DFT results

formula, theory, energy relative to the initial configuration [eV]
"Si: silicon with 1 P added and 3 Si removed, in charge state +1, structure e8015f", PBEsol, -0.46
"SiO2: α-quartz with 1 N, 2 Na and 2 H added, and 1 O removed, in charge state +1, structure e2c9d9", r2SCAN, -2.84
"HfO2: polar orthorhombic HfO2 with 2 Si added, and 2 Hf and 1 O removed, in charge state +2, structure d89fbc", PBEsol, 0.23
"GaN: GaN with 1 C and 3 F added, in charge state −1, structure 7d1802", PBEsol, -2.59